{"compound": "MgO", "space_group": "Fm-3m", "method": "HSE", "calculated bandgap energy [eV]": 6.20, "experiment": "band gap 7.7 eV (rock salt)"}
{"compound": "tetragonal ScAlN2", "space_group": "I41/amd", "system": "(001) surface plane, 6.3 Å thick film", "method": "GGA-PBE", "calculated bandgap energy [eV]": 1.49}
{"compound": "schiavinatoite (BNbO4)", "method": "HSEsol", "calculated bandgap energy [eV]": 4.20}
{"compound": "tetragonal MgHgS2", "space_group": "P4/mmm", "system": "(110) surface plane, 8.1 Å thick film", "method": "GGA-PBEsol", "calculated bandgap energy [eV]": 0.00}